DFT results

Formula	Symmetry	Functional	Result
tetragonal HfIn5Mn	P4/mmm, no. 123	r²SCAN	magnetic moment per atom 0.00 μB per atom
tetragonal Ga9In2Mg	P4/mmm, no. 123	r²SCAN	g(EF) 0.40 per eV per atom
trigonal Br6MgNpTl	P-31c, no. 163	r2SCAN+rVV10	electron density-of-states effective mass 22 mₑ; conduction band effective density of states Nc at 300 K 2.6e+21 per cm³; gap to the next-higher conduction band in the same spin channel 0.00 eV; spin splitting between the conduction band edges 0.84 eV; hole eff. mass 25 mₑ; DOS effective mass m*_DOS (holes) 14 mₑ
hexagonal Hf4InN2S	P-6m2, no. 187	r²SCAN	mean imaginary dielectric constant ε₂ due to interband transitions at wavelengths of 800 to 2500 nm 38